| crystal | space group | theory | modulus of rigidity [GPa] | elastic modulus [GPa] |
|---|---|---|---|---|
| Mg4FeO5 | C2/m | r2SCAN+U | 93 | 233 |